Ba2Ti5O9 (space group Pmm2) by r2SCAN+U -> net spin moment 0.00 μB per atom
ZnGeSe$_2$ (space group P3m1) by r2SCAN+rVV10 -> electron DOS mass m$_{de}$ 0.53 m₀, 300 K effective density of conduction-band states N$_C$ 9.8e+18 per cm³, E$_{CB2}$ − E$_{CB1}$ 1.25 eV, effective mass of a hole (m*$_h$) 0.62 m₀, density of states effective mass of holes 2.8 m₀, N$_v$ at 300 K 1.2e+20 per cm³
IrF$_4$ (space group Cmce) by r2SCAN+rVV10 -> net spin moment 0.20 μB per atom
CaIrPd (space group Imma) by DFT (r2SCAN) -> Pd NQCC (absolute value) 179 MHz, Pd NQR frequency ν$_{NQR}$ (highest line) 52.2 MHz
Ba$_2$IrNSe (space group P4/mmm) by r2SCAN+rVV10 -> Im ε$_{inter}$ at ħω = 3 eV 4.4, Im ε$_{inter}$ at ħω = 5 eV 6.6
ZrNiBC (space group P4/nmm) by DFT (r2SCAN) -> resistivity × MFP, worst axis 12.6 ×10⁻¹⁶ Ω m²
Sr$_4$NiCoFe$_2$O$_{12}$ (space group Cm) by r2SCAN+U -> Co NQCC (absolute value) 107 MHz, Co NQR frequency ν$_{NQR}$ (highest line) 22.8 MHz
FrTlF3 (space group Fm-3m) by r2SCAN shifted to the HSE06 gap -> lowest photon energy with direct absorption coefficient α$_{dir}$ ≥ 10 μm⁻¹ 4.03 eV, absorption coefficient at 589 nm from direct transitions 0.00 per μm, ideal solar cell efficiency for a 0.5 μm thick absorber with direct absorption only 0.0 %
C$_{13}$H$_{18}$N$_2$O$_4$ (space group Cc) by hybrid DFT (HSE06) -> computed minimum direct band gap 4.11 eV, computed band-gap energy (incl. SOC) 4.09 eV
Na$_2$PbVCl$_6$ (space group R3) by r2SCAN+U+rVV10 -> spontaneous magnetization 0.14 T
Ca$_3$PdSn$_5$ (space group P-62m) by DFT (r2SCAN) -> shear modulus 16.6 GPa, elastic modulus 45.1 GPa, Poisson's ratio 0.36, mass density 5.80 g/cc, bulk modulus 52.9 GPa, universal anisotropy index A^U 3.3
Tl$_2$NpO$_2$Cl$_4$ (space group C2/m) by r2SCAN+rVV10 -> V/N 24.4 A^3/atom
Ag$_2$HgSeCl$_2$ (space group Cmc2$_1$) by r2SCAN+rVV10 -> effective mass of electrons 0.33 m₀
SrPt$_5$P$_2$ (space group Immm) by DFT (r2SCAN) -> shortest Pt–P distance 2.27 Å, shortest Sr–P distance 3.18 Å
MoS$_2$ (space group P6$_3$/mmc) by hybrid DFT (HSE06) -> computed minimum direct band gap 2.17 eV, computed band-gap energy (incl. SOC) 1.75 eV
Tl$_2$MnCl$_6$ (space group Fm-3m) by hybrid DFT (HSE06) -> largest sphere-integrated Mn moment magnitude 3.14 μB
ordered Ag$_2$Te$_{0.5}$S$_{0.5}$ (space group C2/c) by hybrid DFT (HSE06) -> computed band-gap energy (incl. SOC) 0.06 eV
Sr2Pd3Si5 (space group Ibam) by DFT (r2SCAN) -> V$_{zz}$(Sr) 2.03 ×10²¹ V/m², electric field gradient asymmetry η at the strontium nucleus 0.45, Sr NQCC (absolute value) 15.0 MHz, Sr NQR frequency ν$_{NQR}$ (highest line) 2.46 MHz
ErMoB3 (space group P21/m) by DFT (r2SCAN) (remark: metallic, and in good metals electrons carry most of the heat) -> Pugh's ductility index (B/G) 1.26, longitudinal wave speed c$_L$ 7.05 km s⁻¹, transverse acoustic velocity 4.38 km s⁻¹, average acoustic velocity 4.82 km s⁻¹, Debye temp. 640 K, κ$_{ph}$,min 1.7 W/m-K
Y$_5$AsTe$_4$ (space group I4/mmm) by r2SCAN+rVV10 (remark: metallic, and in good metals electrons carry most of the heat) -> Pugh's ductility index (B/G) 1.85, longitudinal wave speed c$_L$ 4.36 km s⁻¹, transverse acoustic velocity 2.44 km s⁻¹, average acoustic velocity 2.72 km s⁻¹, Debye temp. 266 K, κ$_{ph}$,min 0.56 W/m-K
K2GeF6 (space group P-3m1) by r2SCAN+SOC -> SOC-induced valence-band spin splitting 0.00 meV, coefficient α of the SOC-induced valence-band spin splitting 0.00 eV Å, SOC-induced conduction-band spin splitting 0.00 meV, spin-splitting parameter α of the conduction band 0.00 eV Å
Ca$_2$Pd$_5$Zn$_4$ (space group Fmmm) by DFT (r2SCAN) -> mean Bader atomic volume of calcium 14.8 Å³, mean Bader atomic volume of palladium 22.5 Å³, mean Bader atomic volume of zinc 15.6 Å³
Ni$_2$CoTe$_3$ (space group P2$_1$/m) by r2SCAN+rVV10 -> Co magnetic moment 1.65 μB
Cs2CdH4 (space group Pnma) by DFT (r2SCAN) -> E_above_hull 0.0 meV/atom, E$_{coh}$ per atom 1.94 eV per atom, mass density 3.86 g/cc